DFT results

compound  system  method  remark  standard Gibbs free energy change at 25 °C [kJ mol⁻¹]
aqueous conversion of [Zn(CH4N2S)(H2O)5]²⁺ (octahedral, singlet, ligand bound by 1 S) to [Zn(CH4N2S)(H2O)3]²⁺ (tetrahedral, singlet, ligand bound by 1 S)  balanced by liquid water; ligand, in any protonation state: thiourea  PBE0-D3(BJ)/SMD//B3LYP-D4 with no outer waters  not checked against measurements  4.7
aqueous conversion of [Sb(OH)2(H2O)2]⁺ (seesaw, singlet) to [Sb(OH)2(H2O)]⁺ (trigonal pyramidal, singlet)  reaction balanced with liquid water  ωB97M-V/SMD//B3LYP-D4 with no outer waters  not checked against measurements  11.9
aqueous conversion of [Mg(C2H6O7P2)(H2O)4] (octahedral, singlet, ligand bound by 2 phosphoryl O, protonated at alcohol O and phosphoryl O ×2) to [Mg(C2H6O7P2)(H2O)5] (octahedral, singlet, ligand bound by 1 phosphoryl O, protonated at alcohol O and phosphoryl O ×2)  balanced by liquid water; ligand, in any protonation state: 1-hydroxyethane-1,1-diphosphonate  r2SCAN-D4/SMD//B3LYP-D4 with no outer waters  not checked against measurements  -1.2
the aqueous conversion of [HfCl5(H2O)]⁻ (octahedral, singlet) to [HfCl5(H2O)2]⁻ (pentagonal bipyramidal, singlet)  balanced by liquid water  ωB97M-V/SMD//B3LYP-D4 with no outer waters  not checked against measurements  20.8